amorphous ternary oxide containing indium and zinc in a mole ratio of 2 to 1, O atom (bonded to 4 In at 2.17 to 2.26 Å), defect-free, melt-quenched sample 4 by r²SCAN with semicore states (remark: such values missed their lab check; a learned potential made the glass; the sign means little, as η is near 1) -> C_Q (e²qQ/h) of ¹⁷O 1.58 MHz
an N dangling bond (backed by two Si) with added H near the interface of Si3N4 on the polar faces of GaN, 1.8 Å into the amorphous Si3N4 from interface 2, the N face, (000-1), of GaN against Si3N4 by r2SCAN (remark: one site in one model; a lower structure may be missing; a form with H as a separate proton is probably lower; not checked against measurements) -> H dissociation energy to an interstitial site 1.8 Å into a-Si3N4, EF at the GaN VBM (positive if bound) -0.56 eV
cubic C (#227), nearest-neighbor H_i–C_i pair, spin magnetic moments of 0 and 1 μB in charge states +1 and 0, respectively by DD-r²SCAN (remark: such barriers missed their lab check, and real ones can be far lower) -> Marcus-theory energy barrier to hole capture, initial charge 0 2.14 eV
HCOOH* → HCOO* + H* on Ir(211) precovered with 1.6 hfac nm⁻², 1.82 nm² cell, hfac: hexafluoroacetylacetonate by RPBE//rev-vdW-DF2 -> barrier height from the adsorbed reactant to the transition state 0.33 eV, reverse barrier referenced to the products adsorbed separately 1.11 eV
interstitial H atom in the vicinity of the a-Al2O3/a-Si3N4 interface, distance to interface 2 = 2.3 Å, in a-Si3N4, CN(N) = 1 at q = +1, CN(Si) = 1 at q = -1 by TASK (remark: one site in one model; shallow levels aren't counted) -> energetically favored charge state with the Fermi level at the top of the valence band of amorphous Si3N4 1 e, stable charge state at the CBM of amorphous Si3N4 -1 e
clean Pt(111), adsorbed product of the step TiCl4 → TiCl3* + Cl*, adsorption density 0.94 nm⁻² by r²SCAN on r²SCAN+rVV10 geometries (remark: the program warned about the relaxation's electronic state; the product may have lower forms) -> work function with the adsorbate present 5.68 eV
interstitial O atom in the vicinity of the a-HfO2/a-Al2O3 interface, d = 1.7 Å into a-Al2O3 (interface 1), coordination 2 Al + 1 Hf for charge +2 and 3 Al for charge -2, Fermi level at the a-HfO2 valence-band maximum, μ from O2 molecules by r2SCAN (remark: one site in one model; not checked against measurements) -> formation energy for a defect charge of 0 0.83 eV
O vacancy with 2 F atoms added near the interface between orthorhombic Hf0.5Zr0.5O2(100) and amorphous SiO2, 5.7 Å from interface 1 on the amorphous SiO2 side by HSE06 (remark: one site in one model; not checked against measurements) -> EB (positive = exothermic binding) from 2 atomic F, same charge 0 on both sides of the reaction 11.32 eV, binding energy (positive if bound) relative to 2 free F atoms (Fermi level at the CBM of orthorhombic Hf0.5Zr0.5O2) 11.32 eV
a-In–Ga–Zn–O with cation ratio In:Ga:Zn = 2:1:3, H atom (neighbours In at 1.77 Å (which has 4 O); nearest O at 2.39 and 2.48 Å) at interstitial H (charge -1; as H on metal; nearest metals In at 1.8 Å, Zn at 2.4 Å, Zn at 2.5 Å, In at 2.8 Å and Zn at 3.0 Å) by r2SCAN (remark: such values missed their lab check, which had only other elements; a learned potential made the glass; usually not the lowest form at this charge) -> quadrupolar coupling C_Q(²H) 0.050 MHz, electric field gradient asymmetry parameter 0.04
amorphous SiO2 surface with 4.1 OH groups per nm², loss peak (mostly the O-H stretch of OH bonded to Si; the higher in wavenumber of 2 such) in the infrared difference spectrum (after less before, reacting groups only, field normal to the surface, 20 cm-1 line width) of the step O-H* + SiMe3(OEt) → O-SiMe2(OEt)* + CH4, cell covering 1.5 square nanometres by r²SCAN+rVV10 (remark: not checked against measurements; one small patch, and a learned potential made the glass; the product may have lower forms) -> IIR lost per cell (one line of equal height) 60 km/mol
Si(100)-(2×1), with one OH and one H on each dimer, and every OH on the same side of the row, surface O atom (bonded to 2 Si; 0.9 Å below the adsorbate-free surface's top heavy atom) beside reacted GeCl4 (split into Cl3Ge (on Si) and Cl (on Si)), coverage 0.85 per nm² by r²SCAN+rVV10 (remark: the surface is metastable, as it has a lower form; includes a rearrangement of the slab; other products may be lower) -> internuclear distance of the oxygen-silicon bond 1.65 Å
amorphous In-Zn oxide (In:Zn = 1:2), random atom, defect-free by LAK ΔSCF on r²SCAN geometries (remark: not checked against measurements; a learned potential made the glass) -> O 1s BE shift vs. the defect-free film's O mean (average of 56 sites) -0.01 eV, O 1s BE shift vs. the defect-free film's O mean (lowest of 56 sites) -0.86 eV, O 1s core-level binding energy shift relative to the O average in the defect-free film (maximum over 56 sites) 0.48 eV, 1σ spread of the O 1s core-level binding-energy shift over 56 sites 0.28 eV, O 1s core-level shift (CLS) from the mean O 1s binding energy of the defect-free film, averaged over the 4 sites with 2 In and 1 Zn nearest neighbours -0.15 eV, O 1s core-level shift (CLS) from the mean O 1s binding energy of the defect-free film, averaged over the 17 sites with 2 In and 2 Zn nearest neighbours -0.08 eV
clean, dimerized Si0.5Ge0.5(100) with p(2x2) dimer buckling, C atom (bonded to 3 C and Ru) of intact adsorbed Ru(EtCp)2, adsorption density 0.82 nm⁻² by r²SCAN ΔSCF on r²SCAN+rVV10 geometries (remark: its lab check passed, but had no case like this; one random arrangement of the alloy; partly dissociated, with a bond stretched by over 18%; less sure, as electrons probably drifted into a level that the hole pulls down) -> C 1s binding energy (referenced to the vacuum level of the adsorbate-free surface, calibrated to one measured line) 290.07 eV
BCl3 adsorbed on hydroxylated α-Al2O3(0001), with 5.1 terminal OH and 5.1 bridging OH per nm², coverage 0.73 per nm², intact by rev-vdW-DF2//r²SCAN+rVV10 (remark: not checked against measurements; at best metastable, as a reacted form is lower in r2SCAN+rVV10) -> electronic adsorption energy ΔE_ads, exothermic negative -1.18 eV
polar orthorhombic (Pca21) ZrO2 with N on 3.12% of the anion sites and F on 3.12% of the anion sites, stress-free, Zr32O60N2F2 cell, uniform polarization reversal with oxygen crossing the cation planes, through Pbcm by LDA (remark: not checked against measurements) -> energy barrier for polarization reversal 137.2 meV per formula unit, energy difference between the reversed and initial states at fixed dopant positions 8.1 meV per formula unit, c-axis spontaneous polarization, half the polarization change on switching 64.9 μC/cm2
monoclinic HfO2 (#14), nearest-neighbor Ti_Hf–Sc_Hf pair, q = -1 by r2SCAN (remark: such values missed their lab check, which had only other elements) -> Hf 4f binding energy shift relative to defect-free bulk in the initial-state approximation (single atom 3.1 Å from the defect centre) -0.15 eV
the reaction Co(Me-amd)2* → Co(CH3NC(CH3)NCH2)(Me-amd)* + H* on Co/Si-terminated CoSi(100) precovered with 6.4 Cl per nm², 1.56 nm² cell, Me-amd: N,N'-dimethylacetamidinate by r²SCAN+rVV10//rev-vdW-DF2 (remark: the same calculation in rev-vdW-DF2 missed its lab check on clean surfaces' barriers; the energy of spin polarization is rev-vdW-DF2's; the barrier may be far too high, as the path may not begin at the reactant's lowest pose; the surface itself rearranges; the layer rearranges into a higher form than its reference, and a lower one may exist; the barrier may be too low, as DFT didn't follow the whole path; the slab's lower magnetic state isn't used; may be bound too weakly, as this method favours another spin) -> barrier height from the adsorbed reactant to the transition state 1.03 eV
W substituting for Ru at the coincidence interface of RuAl(110) with N-terminated TiN(111), one solute atom per 1.64 nm², matched at 13:21 surface cells, rotated by 11.3°, TiN strained by 1.7% and -1.2% by PBEsol (remark: not checked against measurements; an idealized interface, with no sites tried inside the TiN) -> segregation energy at the most stable site, relative to a substitutional site in bulk RuAl (negative = favorable segregation) -1.51 eV
step Mo(C6H6)(CO)3* → Mo(cyclo[CCHCHCHCHCH])(CO)3* + H* on Mo(110) at a C6H6 precoverage of 1.7 × 10¹⁴ cm⁻², 1.75 nm² of surface per periodic cell by optB88-vdW//rev-vdW-DF2 (remark: the same calculation in rev-vdW-DF2 missed its lab check on clean surfaces' barriers; the barrier may be too high, as the path starts above the reactants' lowest state; the clean surface's value is doubtful; it binds differently on the clean surface) -> ΔEa,app (covered − clean), with gas-phase reference states 0.85 eV
β-MoSi2 (P6222), interstitial Mn by DD-RSH-CAM (remark: an unsure finite-size correction; a lower state may be missing; less sure for a partly filled d or f shell; a charge may not be stable; this method missed its lab check) -> charge-state transition level (+1/−1) referenced to the VBM 0.04 eV, charge-state transition level (+1/−1) under the CBM 0.32 eV
monoclinic ZnGaInO4 (#10), nearest-neighbor N_O–N_O pair, Ga and Zn ordered in rows, charge +1, spin 1/2, on the O site with 2 Ga and 2 Zn at a mean 1.99 Å and the O site with 2 Ga and 2 Zn at a mean 1.99 Å, about C2h symmetry, nucleus: In with 6 O at 2.17 to 2.22 Å, 5.34 Å from the atom with the most spin, mean of 4 alike by r²SCAN on HSE06 geometries (remark: the isotropic part lacks core polarization) -> ¹¹⁵In isotropic hyperfine constant 2.22 MHz, b(¹¹⁵In) (A∥ = a + 2b) 0.22 MHz
amorphous In-Ga-Zn oxide (In:Ga:Zn = 2:1:2), O atom (bonded to 1 Ga and 2 Zn; to 1 In, 1 Ga and 2 Zn without the defect; 2.77 Å from the defect) at interstitial H (charge -1; as a hydroxyl; nearest metals Ga at 2.3 Å, Zn at 2.4 Å, In at 2.9 Å, Zn at 3.1 Å and In at 3.3 Å) by r2SCAN (remark: not checked against measurements; a learned potential made the glass; the structure isn't a minimum in HSE06; metals trap two of the electrons, and in HSE06 such forms are almost never as stable as charge +1; includes a lasting rearrangement of the glass; without the cell's charged background, about 0.2 eV higher per unit of positive charge; with the core hole its sign may differ) -> initial-state O 1s core-level shift (CLS) from the mean O binding energy in the defect-free film -0.77 eV, defect-induced initial-state shift in the O 1s binding energy of the same atom -0.45 eV
clean (10-10)-oriented GaN surface, Ru atom (in O4Ru; bonded to 4 O, and to N of the surface) of reacted RuO4 (split into O3Ru (on Ga and N) and O (on Ga)), adsorption density 1.01 nm⁻² by r²SCAN on r²SCAN+rVV10 geometries (remark: other products may be lower) -> Bader effective charge of ruthenium in the ground state 1.83 e
Si interstitial in a-Ru50Ti50, initially placed in the largest voids and relaxed, averaged over sites by r2SCAN (remark: a learned potential made the glass) -> Bader charge of Si at rest -0.46 e, atomic volume of Si at its relaxed site from Bader analysis 15.2 Å3, local magnetic moment of Si in the relaxed position 0 Bohr magnetons, shortest interatomic distance from Si after relaxation 2.40 Å